{"formula": "LaPtBiO6", "sg": "P312, #149", "xc": "vdW-DF-cx", "remark": "doubtful", "harmonic mean of the directional hole effective masses [m_0]": 1.811}
{"formula": "YCuSn", "sg": "P63mc", "case": "on the lattice of YAuSn", "xc": "SevenNet-l3i5 (machine-learned potential)", "lowest zone-center optical phonon frequency (negative if imaginary) [cm⁻¹]": 77.02}
{"formula": "YCu2GeP", "sg": "I4mm, #107", "xc": "r²SCAN", "c-axis resistivity scaling figure of merit (ρ_0λ) [10⁻¹⁶ Ω m²]": 8.126}
{"formula": "alpha-Zn2V2O7", "case": "under uniaxial strain of -0.5% in the [001] direction", "xc": "r²SCAN", "lowest zone-center optical phonon frequency (negative if imaginary) [cm⁻¹]": 72.95, "relative permittivity ε_r (electronic contribution, averaged over directions)": 4.151, "n_avg (long-wavelength limit, mean over directions)": 2.037}
{"formula": "SrLaAg2Sn2", "sg": "P-3m1, #164", "xc": "r2SCAN+SOC", "density of electronic states g(E) within roughly 0.2 eV on either side of the Fermi level [states/eV per atom]": 0.548}
{"formula": "ordered In0.4Al0.6Sb", "sg": "R-3m, #166", "xc": "r²SCAN", "E_f [eV/atom]": 0.0}
{"formula": "Ca3GaO", "sg": "Pm-3m", "case": "+1.6% biaxial strain in the (001) plane", "xc": "r²SCAN", "remark": "doubtful: the k-mesh, or the interpolation on it, may be too coarse", "strain energy E_s [meV/atom]": 3.185, "mean in-plane stress (negative in compression) [GPa]": 1.371}
{"formula": "Ca2YZn3", "sg": "P4/mmm, #123", "xc": "HISS", "computed bandgap energy [eV]": 0.0}